First-principles data

We ran DFT-r2SCAN on orthorhombic PtCo5Al6 [Cmmm] (in the PtRu5Al6 lattice) and found that its mean nearest-neighbor separation is 2.543 Å and its mean Co-site bond distance (CN = 8) is 2.576 Å. We ran DFT-PBEsol on Sc3GeN2 [P63/mmc] and found that its cell volume per atom is 13.7 Å3/atom. When trigonal Mn2GeI6 [P-31m] is calculated with vdW-DF-C09, the max. atomic spin moment m_s is 4.592 Bohr magnetons. We ran DFT-PBEsol on monoclinic CuAgBiO3 [Pc] and found that its incompressibility is 78 GPa.